According to SevenNet-0 (machine-learned potential), Y2Zr2Ag (I4/mmm) (remark: doubtful: it relaxed to a cell whose proportions differ from the given one's by over 8%) has a wavenumber of the lowest-lying optical phonon at the Brillouin zone centre (negative if imaginary) of 53.66 1/cm.
According to OFR2, Au5Ni (P4/mmm) has an electronic density of states near the Fermi level (within about 0.2 eV) of 0.454 states/eV per atom.